1. dreyerite (bismuth vanadate), +2.4% uniaxial strain along [110], other dimensions held: GLLB-SC (remark: doubtful) effective mass of electrons 1.69 m_e
2. Pd5PtGeSi2 (Amm2): PET-OMat-S (machine-learned potential) B0 160 GPa
3. K5AgSe3 (P-62m), +1.5% biaxial strain in the (0001) plane: PBEsol (remark: doubtful) lowest optical phonon frequency at Γ (imaginary shown as negative) 35.03 cm^-1, average ε∞ 4.339, static refractive index n(0) averaged over directions 2.083
4. Fe6CuSn4 (R-3m): PBEsol density 8.826 g cm⁻³, average nearest-neighbor distance 2.511 angstrom, lattice constant a 5.298 angstrom, cell length c 20.28 angstrom, average distance from the Cu site to its 2 nearest neighbors 2.464 angstrom
5. ScCr6Ge6 (P6/mmm): PBE formation enthalpy -0.2 eV atom⁻¹
6. HfSSe (C2/m), +2.25% shear strain between [010] and [001]: RPBE hole effective mass (harmonic mean over directions) 0.268 m_e
7. MgZnSbI (P3m1): SevenNet-0 (machine-learned potential) (remark: doubtful: it relaxed to a cell whose proportions differ from the given one's by over 8%) single-crystal elastic constant C44 8.02 GPa, Poisson's ratio νH in the Hill approximation 0.389, polycrystalline longitudinal sound velocity 3.289 km/s, polycrystalline transverse sound velocity 1.401 km/s, θD^el 144.3 K
8. NaBa2LaTi4O12 (P4/mmm): PBE lowest optical phonon frequency at Γ (imaginary shown as negative) -180.5 cm^-1